{"formula": "tetragonal Al2Pt", "sg": "I4/mcm", "case": "keeping the Al2Cu lattice", "xc": "WC", "calculated electronic band gap [eV]": 0.0, "measured": "unstrained Al2Pt (Fm-3m): band gap 0 eV (a metal, no gap)"}